Computed values

Crystal, Space group, System, expt., Method, Remark, Result
VSn2S3Se3, R3, "+2.4% biaxial strain in the (0001) plane, other dimensions held", -, HSE06+D3(BJ), -, "density of states within about 0.2 eV of the Fermi level 0.224 states/eV per atom; energy relative to the unstrained cell 13.00 meV/atom; mean in-plane stress, positive in tension 3.807 GPa"
cubic LaCd₂, "Fd3̄m, No. 227", -, -, PBEsol, -, density of states within about 0.2 eV of the Fermi level 0.644 states/eV per atom; shear modulus (Hill average) 26.63 GPa; Young's modulus (Hill average) 69.50 GPa; elastic constant C11 99.78 GPa; elastic constant C12 39.26 GPa; elastic constant C44 24.45 GPa
rhombohedral tungsten(IV) sulfide, "R3̄m, No. 166", -, -, r2SCAN, -, density of states within about 0.2 eV of the Fermi level 0.361 states/eV per atom; mean Fermi velocity 4.736 10⁵ m/s
cubic Nb₂VMo, "F4̄3m, No. 216", -, -, HSE06, -, density of states within about 0.2 eV of the Fermi level 0.903 states/eV per atom; mean Fermi velocity 6.274 10⁵ m/s
trigonal Ni₂Ga₂Al, "P3̄m1, No. 164", +1% biaxial strain in the (0001) plane, -, TPSS, -, density of states within about 0.2 eV of the Fermi level 0.283 states/eV per atom
orthorhombic NbZr₃Ga₂, "Fmm2, No. 42", -, -, TASK, "doubtful: the average over energy may be far from the value at the Fermi level itself, and can even change the other way", density of states within about 0.2 eV of the Fermi level 0.656 states/eV per atom
orthorhombic Y₂Ag₂ZnHgGa₄, "C222, No. 21", -, -, PBEsol+SOC, -, density of states within about 0.2 eV of the Fermi level 0.345 states/eV per atom
HfSe, P63/mmc, on the lattice of TiSe, -, OFR2, -, density of states within about 0.2 eV of the Fermi level 0.364 states/eV per atom; mean Fermi velocity 4.437 10⁵ m/s
CmNi2, Fd-3m, -, -, BLYP, -, density of states within about 0.2 eV of the Fermi level 0.495 states/eV per atom; largest spin moment on one atom 6.594 μB
L12 MnNi3, Pm-3m, +1% uniaxial strain along [001], "unstrained MnNi3 (Pm-3m): ordered moment = 3.18 μB (powder, for Mn, ordered, W = 0.905, neutron diffraction)", TM, -, "density of states within about 0.2 eV of the Fermi level 0.752 states/eV per atom; mean Fermi velocity 3.274 10⁵ m/s; spin polarisation near the Fermi level 9.33 %; largest spin moment on one atom 3.308 μB; energy relative to the unstrained cell 0.584 meV/atom; uniaxial stress, positive in tension 1.966 GPa"
monoclinic PbSiC, "Cm, No. 8", -, -, rev-vdW-DF2, -, density of states within about 0.2 eV of the Fermi level 0.321 states/eV per atom
trigonal InAlNSb, "P3m1, No. 156", -, -, r2SCAN, doubtful, density of states within about 0.2 eV of the Fermi level 0.151 states/eV per atom; mean Fermi velocity 5.555 10⁵ m/s
ω-columbium, -, "+3% uniaxial strain along [1-100], other dimensions held", -, WC, -, "density of states within about 0.2 eV of the Fermi level 0.990 states/eV per atom; mean Fermi velocity 4.442 10⁵ m/s; energy relative to the unstrained cell 11.89 meV/atom; uniaxial stress, positive in tension 7.216 GPa"
cubic ScIr₂Ga, "Fm3̄m, No. 225", +2% biaxial strain in the (110) plane, -, rSCAN, -, density of states within about 0.2 eV of the Fermi level 0.136 states/eV per atom
tetragonal SrAg₂P₂, "I4/mmm, No. 139", -, -, HISS, -, density of states within about 0.2 eV of the Fermi level 0.126 states/eV per atom
V4Au, I4/m, on the lattice of Ta4Au, -, HSE06, -, density of states within about 0.2 eV of the Fermi level 0.796 states/eV per atom
orthorhombic AgSc₂In, "Pmmm, No. 47", -, -, PBEsol, -, "density of states within about 0.2 eV of the Fermi level 0.818 states/eV per atom; mean Fermi velocity 2.740 10⁵ m/s; Drude plasma energy (mean over directions) 3.673 eV; Drude plasma energy (in the basal plane) 3.638 eV; Drude plasma energy (along c) 3.742 eV; resistivity times mean free path, ρλ (mean over directions) 14.75 10⁻¹⁶ Ω m²"
TaRu5Si4, P4/mmm, -, -, WC, -, density of states within about 0.2 eV of the Fermi level 0.373 states/eV per atom
MnPd5, Cmmm, -, -, optB86b-vdW+SOC, -, "density of states within about 0.2 eV of the Fermi level 1.141 states/eV per atom; largest spin moment on one atom 3.873 μB; largest orbital moment on one atom, in size 0.012 μB"
tetragonal CaPtN, "P4₂/mmc, No. 131", +4.5% biaxial strain in the (110) plane, -, r2SCAN, -, "density of states within about 0.2 eV of the Fermi level 0.282 states/eV per atom; energy relative to the unstrained cell 21.85 meV/atom; mean in-plane stress, positive in tension 4.385 GPa"
tetragonal Nb₈Hf, "I4/mmm, No. 139", -, -, HSE06, -, density of states within about 0.2 eV of the Fermi level 1.106 states/eV per atom
orthorhombic nickel monosilicide, "Pmmn, No. 59", +1.12% shear strain between [001] and [010], -, SCAN, -, density of states within about 0.2 eV of the Fermi level 0.254 states/eV per atom; mean Fermi velocity 6.108 10⁵ m/s; energy relative to the unstrained cell 0.556 meV/atom; shear stress 1.407 GPa
orthorhombic vanadium(IV) oxide, "Pnnm, No. 58", on the lattice of MnO2, -, OFR2, -, density of states within about 0.2 eV of the Fermi level 0.457 states/eV per atom; spin polarisation near the Fermi level 99.87 %; largest spin moment on one atom 1.048 μB
orthorhombic ScPdAg, "Cmcm, No. 63", +4.5% shear strain between [010] and [100], -, HSE12s, -, density of states within about 0.2 eV of the Fermi level 0.355 states/eV per atom; energy relative to the unstrained cell 5.952 meV/atom; shear stress 2.457 GPa
tetragonal MgTiCuPt, "I4̄m2, No. 119", on the lattice of MgTiIrPt, -, r²SCAN+SOC, -, density of states within about 0.2 eV of the Fermi level 0.655 states/eV per atom; mean Fermi velocity 3.075 10⁵ m/s
tetragonal Al₄AsS₃, "I4/mmm, No. 139", -, -, LDA, -, density of states within about 0.2 eV of the Fermi level 0.325 states/eV per atom
rhombohedral Ca₂Rh₃As, "R3̄m, No. 166", "+1% biaxial strain in the (0001) plane, other dimensions held", -, mBEEF, -, "density of states within about 0.2 eV of the Fermi level 0.487 states/eV per atom; energy relative to the unstrained cell 2.364 meV/atom; mean in-plane stress, positive in tension 2.641 GPa"
orthorhombic Sc₂Co₄BCSi₂, "Amm2, No. 38", -, -, AM05, -, density of states within about 0.2 eV of the Fermi level 0.449 states/eV per atom
FeB-type titanium monosilicide, -, -0.8% biaxial strain in the (100) plane, -, v2-sregTM, -, density of states within about 0.2 eV of the Fermi level 0.294 states/eV per atom
rhombohedral Ge₃C, "R3m, No. 160", "-2.25% uniaxial strain along [11-20], other dimensions held", -, HSE06, -, density of states within about 0.2 eV of the Fermi level 0.087 states/eV per atom
tetragonal Rb₂MoH₄Br₂, "I4/mmm, No. 139", -, -, r²SCAN+rVV10, -, density of states within about 0.2 eV of the Fermi level 0.598 states/eV per atom; spin polarisation near the Fermi level 99.74 %; largest spin moment on one atom 1.112 μB
trigonal Ta₃Zr₃CN₂, "P3m1, No. 156", -, -, r²SCAN+SOC, -, density of states within about 0.2 eV of the Fermi level 0.490 states/eV per atom